Calculated properties

B + Mo system (two neutral atoms in free space), lowest electronic state found, spin-unrestricted / scalar-relativistic r2SCAN / ⟨S**2⟩ at r = 0.4 Å: 0.75 / ⟨S**2⟩ at r = 0.45 Å: 0.75 / ⟨S**2⟩ at r = 0.5 Å: 0.75 / ⟨S**2⟩ at r = 0.6 Å: 0.75 / ⟨S**2⟩ at r = 0.7 Å: 0.75 / ⟨S**2⟩ at r = 0.8 Å: 0.75
C + Na system (two neutral atoms in free space), lowest electronic state found, spin-unrestricted / scalar-relativistic r2SCAN / ⟨S**2⟩ at r = 0.7 Å: 3.76 / ⟨S**2⟩ at r = 0.8 Å: 0.77 / ⟨S**2⟩ at r = 0.9 Å: 0.77 / ⟨S**2⟩ at r = 1 Å: 0.76 / ⟨S**2⟩ at r = 1.1 Å: 0.76 / ⟨S**2⟩ at r = 1.2 Å: 0.76
Mn + Lu system (two neutral atoms in free space), lowest electronic state found, spin-unrestricted / scalar-relativistic r2SCAN / ⟨S**2⟩ at r = 1.3 Å: 0.00 / ⟨S**2⟩ at r = 1.4 Å: 0.00 / ⟨S**2⟩ at r = 1.5 Å: 2.02 / ⟨S**2⟩ at r = 1.6 Å: 2.04 / ⟨S**2⟩ at r = 1.8 Å: 2.59 / ⟨S**2⟩ at r = 2 Å: 6.32
N + Br system (two neutral atoms in free space), lowest electronic state found, spin-unrestricted / scalar-relativistic r2SCAN / ⟨S**2⟩ at r = 1.5 Å: 2.01 / ⟨S**2⟩ at r = 1.6 Å: 2.01
an isolated pair of neutral Ne and Tc atoms, lowest electronic state found, spin-unrestricted / scalar-relativistic r2SCAN / ⟨S**2⟩ at r = 0.5 Å: 3.76 / ⟨S**2⟩ at r = 0.6 Å: 0.87 / ⟨S**2⟩ at r = 0.7 Å: 0.82 / ⟨S**2⟩ at r = 0.8 Å: 0.78 / ⟨S**2⟩ at r = 0.9 Å: 0.75 / ⟨S**2⟩ at r = 1 Å: 0.77
S + Ca system (two neutral atoms in free space), lowest electronic state found, spin-unrestricted / scalar-relativistic r2SCAN / ⟨S**2⟩ at r = 0.45 Å: 2.00 / ⟨S**2⟩ at r = 0.5 Å: 2.01 / ⟨S**2⟩ at r = 0.6 Å: 2.01 / ⟨S**2⟩ at r = 0.7 Å: 6.01 / ⟨S**2⟩ at r = 0.8 Å: 2.37 / ⟨S**2⟩ at r = 0.9 Å: 2.01
B + Kr system (two neutral atoms in free space), lowest electronic state found, spin-unrestricted / scalar-relativistic r2SCAN / ⟨S**2⟩ at r = 0.4 Å: 3.75 / ⟨S**2⟩ at r = 0.45 Å: 3.75 / ⟨S**2⟩ at r = 0.5 Å: 3.75 / ⟨S**2⟩ at r = 0.6 Å: 3.76 / ⟨S**2⟩ at r = 0.7 Å: 3.76 / ⟨S**2⟩ at r = 0.8 Å: 0.76
an isolated pair of neutral Li and Se atoms, lowest electronic state found, spin-unrestricted / scalar-relativistic r2SCAN / ⟨S**2⟩ at r = 1.4 Å: 0.75 / ⟨S**2⟩ at r = 1.5 Å: 0.76 / ⟨S**2⟩ at r = 1.6 Å: 0.76 / ⟨S**2⟩ at r = 1.8 Å: 0.75 / ⟨S**2⟩ at r = 2 Å: 0.75
free pair of neutral zirconium atoms, lowest electronic state found, spin-unrestricted / scalar-relativistic r2SCAN / ⟨S**2⟩ at r = 0.8 Å: 0.00 / ⟨S**2⟩ at r = 0.9 Å: 0.00 / ⟨S**2⟩ at r = 1 Å: 2.01 / ⟨S**2⟩ at r = 1.1 Å: 2.00 / ⟨S**2⟩ at r = 1.2 Å: 2.00 / ⟨S**2⟩ at r = 1.3 Å: 1.01
Rb + Ag system (two neutral atoms in free space), lowest electronic state found, spin-unrestricted / scalar-relativistic r2SCAN / ⟨S**2⟩ at r = 2.2 Å: 0.00 / ⟨S**2⟩ at r = 2.4 Å: 0.00 / ⟨S**2⟩ at r = 2.6 Å: 0.00
Li + Be system (two neutral atoms in free space), lowest electronic state found, spin-unrestricted / scalar-relativistic r2SCAN / ⟨S**2⟩ at r = 0.05 Å: 3.76 / ⟨S**2⟩ at r = 0.07 Å: 3.76 / ⟨S**2⟩ at r = 0.1 Å: 3.76 / ⟨S**2⟩ at r = 0.125 Å: 0.76 / ⟨S**2⟩ at r = 0.15 Å: 0.76 / ⟨S**2⟩ at r = 0.2 Å: 0.76
Na + K system (two neutral atoms in free space), lowest electronic state found, spin-unrestricted / scalar-relativistic r2SCAN / ⟨S**2⟩ at r = 2.6 Å: 0.00 / ⟨S**2⟩ at r = 2.8 Å: 0.00
Be + Ba system (two neutral atoms in free space), lowest electronic state found, spin-unrestricted / scalar-relativistic r2SCAN / ⟨S**2⟩ at r = 1.5 Å: 2.25 / ⟨S**2⟩ at r = 1.6 Å: 2.31 / ⟨S**2⟩ at r = 1.8 Å: 2.11 / ⟨S**2⟩ at r = 2 Å: 2.13 / ⟨S**2⟩ at r = 2.2 Å: 2.10 / ⟨S**2⟩ at r = 2.4 Å: 2.08
an isolated pair of neutral Mg and Ar atoms, lowest electronic state found, spin-unrestricted / scalar-relativistic r2SCAN / ⟨S**2⟩ at r = 1.5 Å: 0.00 / ⟨S**2⟩ at r = 1.6 Å: 0.00 / ⟨S**2⟩ at r = 1.8 Å: 0.00 / ⟨S**2⟩ at r = 2 Å: 0.00 / ⟨S**2⟩ at r = 2.2 Å: 0.00 / ⟨S**2⟩ at r = 2.4 Å: 0.00
Y + Re system (two neutral atoms in free space), lowest electronic state found, spin-unrestricted / scalar-relativistic r2SCAN / ⟨S**2⟩ at r = 0.8 Å: 0.00 / ⟨S**2⟩ at r = 0.9 Å: 0.00 / ⟨S**2⟩ at r = 1 Å: 0.00 / ⟨S**2⟩ at r = 1.1 Å: 0.00 / ⟨S**2⟩ at r = 1.2 Å: 0.00 / ⟨S**2⟩ at r = 1.3 Å: 0.00
B + Nb system (two neutral atoms in free space), lowest electronic state found, spin-unrestricted / scalar-relativistic r2SCAN / ⟨S**2⟩ at r = 0.4 Å: 2.00 / ⟨S**2⟩ at r = 0.45 Å: 2.00 / ⟨S**2⟩ at r = 0.5 Å: 2.01 / ⟨S**2⟩ at r = 0.6 Å: 2.01 / ⟨S**2⟩ at r = 0.7 Å: 1.00 / ⟨S**2⟩ at r = 0.8 Å: 1.00
an isolated pair of neutral C and Ir atoms, lowest electronic state found, spin-unrestricted / scalar-relativistic r2SCAN / ⟨S**2⟩ at r = 0.5 Å: 0.76 / ⟨S**2⟩ at r = 0.6 Å: 0.76 / ⟨S**2⟩ at r = 0.7 Å: 0.75 / ⟨S**2⟩ at r = 0.8 Å: 0.75 / ⟨S**2⟩ at r = 0.9 Å: 0.75 / ⟨S**2⟩ at r = 1 Å: 0.75
He + Xe system (two neutral atoms in free space), lowest electronic state found, spin-unrestricted / scalar-relativistic r2SCAN / ⟨S**2⟩ at r = 1.4 Å: 0.00 / ⟨S**2⟩ at r = 1.5 Å: 0.00 / ⟨S**2⟩ at r = 1.6 Å: 0.00 / ⟨S**2⟩ at r = 1.8 Å: 0.00 / ⟨S**2⟩ at r = 2 Å: 0.00 / ⟨S**2⟩ at r = 2.2 Å: 0.00
Se + I system (two neutral atoms in free space), lowest electronic state found, spin-unrestricted / scalar-relativistic r2SCAN / ⟨S**2⟩ at r = 0.7 Å: 3.76 / ⟨S**2⟩ at r = 0.8 Å: 0.76 / ⟨S**2⟩ at r = 0.9 Å: 0.76 / ⟨S**2⟩ at r = 1 Å: 0.76 / ⟨S**2⟩ at r = 1.1 Å: 0.76 / ⟨S**2⟩ at r = 1.2 Å: 0.76
In + Tl system (two neutral atoms in free space), lowest electronic state found, spin-unrestricted / scalar-relativistic r2SCAN / ⟨S**2⟩ at r = 0.9 Å: 0.00 / ⟨S**2⟩ at r = 1 Å: 0.00 / ⟨S**2⟩ at r = 1.1 Å: 0.00 / ⟨S**2⟩ at r = 1.2 Å: 2.01 / ⟨S**2⟩ at r = 1.3 Å: 2.01 / ⟨S**2⟩ at r = 1.4 Å: 2.01
Sc + Zr system (two neutral atoms in free space), lowest electronic state found, spin-unrestricted / scalar-relativistic r2SCAN / ⟨S**2⟩ at r = 2 Å: 0.76 / ⟨S**2⟩ at r = 2.2 Å: 4.01
Ag + Te system (two neutral atoms in free space), lowest electronic state found, spin-unrestricted / scalar-relativistic r2SCAN / ⟨S**2⟩ at r = 2.4 Å: 0.76
N + Mo system (two neutral atoms in free space), lowest electronic state found, spin-unrestricted / scalar-relativistic r2SCAN / ⟨S**2⟩ at r = 0.45 Å: 0.75 / ⟨S**2⟩ at r = 0.5 Å: 0.75 / ⟨S**2⟩ at r = 0.6 Å: 0.75 / ⟨S**2⟩ at r = 0.7 Å: 0.98 / ⟨S**2⟩ at r = 0.8 Å: 0.77 / ⟨S**2⟩ at r = 0.9 Å: 3.75
Ne + Mn system (two neutral atoms in free space), lowest electronic state found, spin-unrestricted / scalar-relativistic r2SCAN / ⟨S**2⟩ at r = 0.125 Å: 0.93 / ⟨S**2⟩ at r = 0.15 Å: 3.75 / ⟨S**2⟩ at r = 0.2 Å: 3.75 / ⟨S**2⟩ at r = 0.25 Å: 3.75 / ⟨S**2⟩ at r = 0.3 Å: 3.75 / ⟨S**2⟩ at r = 0.35 Å: 3.77